[hybrid DFT (HSE06)] Hf2SnS5Se, V substituting for Hf (next to 6 S) in a sheet, 1 in 6: ionization potential (IP) = 6.75 eV
[hybrid DFT (HSE06)] monoclinic Ag₄SiSe₄ (010) surface (No. 8), d_slab = 13.2 Å: ionization potential (IP) = 5.96 eV
[HISS] rhombohedral SrRhF₆ (strontium rhodium fluoride) (No. 166), (11-20) surface plane, d_slab = 3.6 Å (remark: doubtful: this k-mesh is coarse for a metal): ionization potential (IP) = 10.07 eV
[MS0] tetragonal ZnAs₂ (zinc arsenide) (No. 96), (100) surface plane, d_slab = 8.0 Å: ionization potential (IP) = 4.61 eV
[HSE06+D3(BJ)] monoclinic ordered WS₁.₅Te₀.₅ (No. 12), 2D sheet, 2-layer stack: ionization potential (IP) = 4.64 eV
[hybrid DFT (HSE06)] trigonal BaIrPdO₆ (barium iridium palladium oxide) (No. 149), (11-20) surface plane, d_slab = 5.2 Å (remark: doubtful): ionization potential (IP) = 6.67 eV
[TM] MgCd2STe2 (Imm2), (010) surface, 19.9 Å film: ionization potential (IP) = 5.52 eV
[optB86b-vdW] Ga2GeSe (I-42d), (110) surface, 10.1 Å film: ionization potential (IP) = 4.92 eV
[DFT (r2SCAN)] orthorhombic SrCaHgAs₂ (strontium calcium mercury arsenide) (No. 36), (100) surface plane, d_slab = 8.7 Å: ionization potential (IP) = 4.06 eV
[hybrid DFT (HSE06)] tetragonal ordered GaAs₀.₈Sb₀.₂ (100) surface (No. 119), d_slab = 4.1 Å: ionization potential (IP) = 5.21 eV
[DFT-PBEsol] rhombohedral ordered MgSe₀.₅Te₀.₅ (11-20) surface (No. 166), d_slab = 8.0 Å: ionization potential (IP) = 4.96 eV
[DFT-PBEsol] cubic K₂YO₆I (110) surface (No. 225), d_slab = 11.6 Å: ionization potential (IP) = 5.58 eV
[DFT (r2SCAN)] InP (indium phosphide), (100)-oriented film, thickness ≈ 14 Å, As substituted for the outermost P: ionization potential (IP) = 5.15 eV
[r2SCAN+SOC] trigonal RaCd₂P₂ (radium cadmium phosphide) (No. 164), (11-20) surface plane, d_slab = 11.0 Å: ionization potential (IP) = 3.88 eV
[hybrid DFT (HSE06)] TlO4Br (Pnma), (001) surface, 3.8 Å film: ionization potential (IP) = 8.50 eV
[hybrid DFT (HSE06)] trigonal WAlN₂ (tungsten aluminum nitride) (No. 156), (11-20) surface plane, d_slab = 6.0 Å: ionization potential (IP) = 4.03 eV